Calculated properties

At the B3LYP level, a neutral Cd vacancy in CaCdSi2O6 (C2/c) (40-atom cell) shows a calculated max. energy gap near E_F of 4.757 eV, a calculated occupied-unoccupied gap of 0.805 eV, a total spin magnetic moment of the cell of 2 μ_B and a maximum site-projected spin moment of 0.322 μ_B.
According to r2SCAN meta-GGA, a two-dimensional structure of Al3In2GaSe6 (remark: doubtful) has an electron affinity (EA) of 3.62 eV.
According to r²SCAN+rVV10, a C40 TaGe2(0001) slab (4.5 Å film) has an electron work function of 4.29 eV.
According to SevenNet-0+D3(BJ) (machine-learned potential), neutral O in an interstitial position in wurtzite AlN (36-atom cell, N-rich) has a formation enthalpy of 1.42 eV.
At the r2SCAN meta-GGA level, a HfZrN2(11-20) slab (P-6m2, No. 187) (7.9 Å film) shows a density of states within about 0.2 eV of the Fermi energy of 0.491 states/eV per atom.
In the lab, CsCl (Pm-3m) shows a band gap of 8.3 eV. According to GGA-PBEsol, rock-salt CsCl has a calculated E_g of 4.72 eV.
At the r2SCAN meta-GGA level, the (001) surface of Ni3In2Sb2 (C2/m) (10.3 Å film) shows an electron work function of 4.55 eV.
According to PBE+D4, the (010) surface of InAl4P3As2 (Cm) (4.0 Å film) has a VBM depth below vacuum of 5.91 eV.
At the GGA-PBE level, a wurtzite HgSe(11-20) slab (6.5 Å film) (remark: doubtful: it includes the strain energy of another functional's geometry) shows a surface formation energy of 0.10 J/m2.
At the PW91 level, Be4TeSe3 (P-43m, No. 215) shows a calculated E_g of 2.00 eV.
At the r2SCAN meta-GGA level, the (010) surface of beta-PtI2 (P21/c) (12.8 Å film) shows an electron affinity (EA) of 5.07 eV.
According to GGA-PBEsol, Ge incorporated on the Sb sublattice (next to 6 Sb) in BiSb3 (R3m, No. 160) (1 in 21) has a substitution energy of 0.25 eV.
At the GGA-PBE level, an AgBiAsI(11-20) slab (R3m, No. 160) (8.3 Å film) (remark: doubtful: the cells may differ in a second way, such as a distortion that only some of them made, so their differences needn't come from the stated change) shows a VBM depth below vacuum of 5.01 eV.
At the GGA-PBE level, an alpha-Bi(10-11) slab (11.3 Å film) shows a nearest-neighbor distance averaged over all atoms of 3.126 Å, a film thickness (nucleus to nucleus) of 9.434 Å and a minimum distance between any two atoms of 3.124 Å.
According to r2SCAN meta-GGA, Al incorporated on the Ge sublattice (site 1 of 2) in HfZrGe2O8 (C2, No. 5) (1 in 4) has a lattice parameter a of 6.883 Å, a lattice constant b of 10.50 Å, a unit-cell parameter c of 4.866 Å, an average nearest-neighbor distance at the 4-coordinate dopant site of 1.795 Å and a relative variation of the volume per atom of -0.166 %.
At the DFT-LDA level, a GaAl5N6(10-10) slab (P31m, No. 157) (14.1 Å film) shows a VBM depth below vacuum of 6.15 eV.